B2 RbH: theory against experiment

Bulk modulus
- experiment: 18.4 GPa (8-coordinate, high-pressure phase)
- calculated, r2SCAN: 15 GPa
- calculated, AFQMC: 18.89 GPa